First-principles data

[HISS] Mn3Ge [P63/mmc], (10-11) surface, 9.0 Å film: theoretical E_gap = 0.00 eV [expt.: bulk Mn3Ge (phase not stated): band gap = 0 eV (a metal, no gap)]